Calculated properties

Task: estimate the r2SCAN-D4//ωB97X-D3(BJ) result for gaseous Mo(MeCp)(CO) (name: carbonyl(methylcyclopentadienyl)molybdenum) (remark: a ground state's spin is unsure).
Answer: vertical ionization energy 6.46 eV and adiabatic ionization energy 6.28 eV

Task: estimate the ωB97M-V//ωB97X-D3(BJ) result for gaseous AlCl3(SMe2) (name: trichloro(dimethyl sulfide)aluminium) (remark: not checked against measurements).
Answer: vertical ionization energy 10.66 eV, adiabatic ionization energy (the cation is in loosely held pieces) 9.45 eV, adiabatic electron affinity (the anion is in loosely held pieces) 1.10 eV and anion vertical detachment energy (the anion is in loosely held pieces) 4.92 eV

Q: What does CCSD(T)//ωB97X-D3(BJ) give for gaseous GaH(OiPr) (name: hydrido(isopropoxo)gallium) (remark: not checked against measurements)?
A: The vertical ionization energy is 7.76 eV, the adiabatic ionization energy is 6.79 eV, the vertical electron affinity is 1.03 eV, the adiabatic electron affinity is 1.62 eV and the anion vertical detachment energy is 2.02 eV.

Q: What does ωB97M-V//ωB97X-D3(BJ) give for gaseous BMe(OMe) (name: methoxo(methyl)boron) (remark: not checked against measurements)?
A: The vertical ionization energy is 7.24 eV, the adiabatic ionization energy is 5.57 eV, the adiabatic electron affinity is 0.20 eV and the anion vertical detachment energy is 0.44 eV.

Q: What does ωB97M-V//ωB97X-D3(BJ) give for gaseous InF(OH) (name: fluoro(hydroxo)indium) (remark: not checked against measurements)?
A: The vertical ionization energy is 9.33 eV, the adiabatic ionization energy is 8.31 eV, the vertical electron affinity is 2.30 eV, the adiabatic electron affinity is 2.80 eV and the anion vertical detachment energy is 3.16 eV.

Q: What does B2GP-PLYP-D3(BJ)//ωB97X-D3(BJ) give for gaseous CdCl2 (name: cadmium dichloride)?
A: The vertical ionization energy is 11.25 eV.

Task: estimate the ωB97M-V//ωB97X-D3(BJ) result for gaseous AsMe2 (name: dimethylarsenic) (remark: not checked against measurements).
Answer: vertical ionization energy 7.89 eV, vertical electron affinity 0.55 eV, adiabatic electron affinity 0.64 eV and anion vertical detachment energy 0.65 eV

Task: estimate the PBE0-D3(BJ)//ωB97X-D3(BJ) result for gaseous SiH2(NSi2H6) (name: (disilylamido)dihydridosilicon) (remark: not checked against measurements).
Answer: vertical ionization energy 7.80 eV, adiabatic ionization energy 6.70 eV, vertical electron affinity 0.77 eV, adiabatic electron affinity 1.64 eV and anion vertical detachment energy 2.43 eV

Task: estimate the CCSD(T)//ωB97X-D3(BJ) result for gaseous GeH2(OMe2) (name: (dimethyl ether)dihydridogermanium) (remark: not checked against measurements).
Answer: vertical ionization energy 8.14 eV, adiabatic ionization energy 7.36 eV, adiabatic electron affinity (the anion is in loosely held pieces) 0.59 eV and anion vertical detachment energy (the anion is in loosely held pieces) 1.28 eV

Task: estimate the ωB97M-V//ωB97X-D3(BJ) result for gaseous TiF4(OMe2) (name: (dimethyl ether)tetrafluorotitanium) (remark: not checked against measurements).
Answer: vertical ionization energy 11.47 eV, adiabatic ionization energy (the cation is in loosely held pieces) 10.16 eV, vertical electron affinity 0.37 eV, adiabatic electron affinity 1.37 eV and anion vertical detachment energy 2.33 eV

Q: What does B2GP-PLYP-D3(BJ)//ωB97X-D3(BJ) give for gaseous Ti(NH2)(NMe2) (name: amido(dimethylamido)titanium) (remark: not checked against measurements; a structure keeps a stray imaginary mode)?
A: The vertical ionization energy is 6.03 eV, the adiabatic ionization energy is 5.96 eV and the vertical electron affinity is 0.13 eV.

Task: estimate the B2GP-PLYP-D3(BJ)//ωB97X-D3(BJ) result for gaseous YBr2(NH2) (name: amidodibromoyttrium) (remark: not checked against measurements).
Answer: vertical ionization energy 9.83 eV, adiabatic ionization energy 9.07 eV, vertical electron affinity 0.95 eV, adiabatic electron affinity 1.10 eV and anion vertical detachment energy 1.25 eV

Q: What does PBE0-D3(BJ)//ωB97X-D3(BJ) give for gaseous ScCl3(C2H4) (name: trichloro(ethylene)scandium) (remark: not checked against measurements)?
A: The vertical ionization energy is 10.66 eV, the adiabatic ionization energy (the cation is rearranged) is 9.98 eV, the vertical electron affinity is 1.22 eV, the adiabatic electron affinity is 2.02 eV and the anion vertical detachment energy is 2.81 eV.

Task: estimate the B2GP-PLYP-D3(BJ)//ωB97X-D3(BJ) result for gaseous BMe2(NHtBu) (name: (tert-butylamino)dimethylborane).
Answer: vertical ionization energy 9.30 eV

Task: estimate the CCSD(T)//ωB97X-D3(BJ) result for gaseous PtHMe3 (name: hydridotrimethylplatinum) (remark: not checked against measurements).
Answer: vertical ionization energy 8.41 eV, adiabatic ionization energy 7.84 eV, vertical electron affinity 0.48 eV, adiabatic electron affinity 1.54 eV and anion vertical detachment energy 2.41 eV

Task: estimate the CCSD(T)//ωB97X-D3(BJ) result for gaseous CH2(SiH3)2 (name: 1,3-disilapropane).
Answer: vertical ionization energy 11.07 eV and adiabatic ionization energy 10.03 eV

Q: What does r2SCAN-D4//ωB97X-D3(BJ) give for gaseous Al(SiH3)3 (name: tris(silyl)aluminium) (remark: not checked against measurements)?
A: The vertical ionization energy is 8.86 eV, the adiabatic ionization energy is 8.14 eV, the vertical electron affinity is 1.39 eV, the adiabatic electron affinity is 1.70 eV and the anion vertical detachment energy is 2.25 eV.

Q: What does PBE0-D3(BJ)//ωB97X-D3(BJ) give for gaseous Hf(NMe2)2(OiPr) (name: bis(dimethylamido)(isopropoxo)hafnium) (remark: not checked against measurements)?
A: The vertical ionization energy is 5.65 eV, the adiabatic ionization energy is 5.39 eV, the vertical electron affinity is 0.07 eV, the adiabatic electron affinity is 0.11 eV and the anion vertical detachment energy is 0.31 eV.

Q: What does ωB97M-V//ωB97X-D3(BJ) give for gaseous ZrCl4(AsH3) (name: (arsine)tetrachlorozirconium) (remark: not checked against measurements)?
A: The vertical ionization energy is 10.43 eV, the adiabatic ionization energy is 9.55 eV, the vertical electron affinity is 1.16 eV, the adiabatic electron affinity is 1.64 eV and the anion vertical detachment energy is 2.04 eV.

Q: What does ωB97M-V//ωB97X-D3(BJ) give for gaseous BMe3(NMe3) (name: trimethyl(trimethylamine)boron) (remark: not checked against measurements)?
A: The vertical ionization energy is 9.36 eV and the adiabatic ionization energy is 8.13 eV.

Q: What does B2GP-PLYP-D3(BJ)//ωB97X-D3(BJ) give for gaseous As(NH2) (name: amidoarsenic) (remark: not checked against measurements; a ground state's spin is unsure)?
A: The vertical ionization energy is 7.77 eV, the adiabatic ionization energy is 7.46 eV, the vertical electron affinity is 0.58 eV and the adiabatic electron affinity is 0.64 eV.

Q: What does CCSD(T)//ωB97X-D3(BJ) give for gaseous GeMe(OH)3 (name: trihydroxy(methyl)germane) (remark: not checked against measurements)?
A: The vertical ionization energy is 11.17 eV and the adiabatic ionization energy is 10.26 eV.

Task: estimate the ωB97M-V//ωB97X-D3(BJ) result for gaseous Mo(O)EtCl (name: chloro(ethyl)oxomolybdenum) (remark: not checked against measurements; a ground state's spin is unsure).
Answer: vertical ionization energy 7.76 eV, adiabatic ionization energy 7.60 eV, vertical electron affinity 0.58 eV and adiabatic electron affinity (the anion is rearranged) 2.44 eV

Q: What does CCSD(T)//ωB97X-D3(BJ) give for gaseous ZrCl2(NMe2) (name: dichloro(dimethylamido)zirconium) (remark: not checked against measurements)?
A: The vertical ionization energy is 6.91 eV, the adiabatic ionization energy is 6.81 eV, the vertical electron affinity is 0.83 eV, the adiabatic electron affinity is 0.91 eV and the anion vertical detachment energy is 0.95 eV.

Q: What does B2GP-PLYP-D3(BJ)//ωB97X-D3(BJ) give for gaseous CH2NMe2 (name: dimethylaminomethyl radical) (remark: not checked against measurements)?
A: The vertical ionization energy is 6.24 eV.

Task: estimate the PBE0-D3(BJ)//ωB97X-D3(BJ) result for gaseous W(NtBu)2(NMe2) (name: bis(tert-butylimido)(dimethylamido)tungsten) (remark: not checked against measurements).
Answer: vertical ionization energy 7.04 eV, adiabatic ionization energy 6.43 eV, vertical electron affinity 0.88 eV, adiabatic electron affinity 1.09 eV and anion vertical detachment energy 1.12 eV

Task: estimate the PBE0-D3(BJ)//ωB97X-D3(BJ) result for gaseous SiF2(NH2) (name: amidodifluorosilicon) (remark: not checked against measurements).
Answer: vertical ionization energy 8.99 eV, adiabatic ionization energy 7.65 eV, vertical electron affinity 0.81 eV, adiabatic electron affinity 1.57 eV and anion vertical detachment energy 2.42 eV

Q: What does ωB97M-V//ωB97X-D3(BJ) give for gaseous Ga(NH3) (name: amminegallium) (remark: not checked against measurements)?
A: The vertical ionization energy is 4.91 eV, the adiabatic ionization energy is 4.92 eV, the adiabatic electron affinity (the anion is in loosely held pieces) is 0.04 eV and the anion vertical detachment energy (the anion is in loosely held pieces) is 0.35 eV.

Q: What does r2SCAN-D4//ωB97X-D3(BJ) give for gaseous GeFBr3 (name: tribromofluorogermane) (remark: this method's mean absolute error is over its lab check's limit)?
A: The vertical ionization energy is 10.47 eV.

Q: What does ωB97M-V//ωB97X-D3(BJ) give for gaseous ScCl3(NH3) (name: amminetrichloroscandium) (remark: not checked against measurements)?
A: The vertical ionization energy is 11.01 eV, the adiabatic ionization energy is 10.20 eV, the vertical electron affinity is 0.19 eV, the adiabatic electron affinity is 0.74 eV and the anion vertical detachment energy is 1.49 eV.

Q: What does CCSD(T)//ωB97X-D3(BJ) give for gaseous ReO3Cl (name: chlorotrioxorhenium) (remark: not checked against measurements)?
A: The vertical ionization energy is 12.36 eV, the adiabatic ionization energy is 12.02 eV, the vertical electron affinity is 1.29 eV, the adiabatic electron affinity is 1.85 eV and the anion vertical detachment energy is 2.29 eV.

Q: What does B2GP-PLYP-D3(BJ)//ωB97X-D3(BJ) give for gaseous Al(O)Me (name: methyloxoaluminium) (remark: not checked against measurements)?
A: The vertical ionization energy is 9.59 eV, the adiabatic ionization energy is 9.32 eV, the vertical electron affinity is 0.27 eV, the adiabatic electron affinity is 0.78 eV and the anion vertical detachment energy is 1.39 eV.